DFT results

* Cs₂PaI₂Br₄ (space group #12): HSE06 calculated bandgap 3.24 eV
* BaBi₂O₅ (space group #63): HSE06 calculated bandgap 0.00 eV
* (H₃O)Na₃(UO₂)₂(SeO₃)₄·H₂O (space group #2): HSE06 calculated bandgap 3.89 eV
* Li₂Pb₂NpO₆ (space group #147): HSE06 calculated bandgap 3.12 eV
* Na₄PbGe₂Te₆ (space group #5): HSE06 calculated bandgap 1.54 eV
* MnIr₃ (space group #25): r2SCAN calculated bandgap 0.00 eV
* YHBr₃ (space group #13): HSE06 calculated bandgap 5.11 eV
* Pb5MnSb2O11 (space group Cmcm): HSE06 calculated bandgap 2.28 eV
* RbLiCu2Cl4 (space group I222): r²SCAN+rVV10 calculated bandgap 2.50 eV
* C₄H₁₂CuN₁₀O₂ (space group #14): HSE06 calculated bandgap 4.10 eV
* La₇OsBr₁₂ (space group #148): HSE06 calculated bandgap 0.39 eV
* Rb₂MgCdBi₂ (space group #115): r²SCAN+rVV10 calculated bandgap 0.24 eV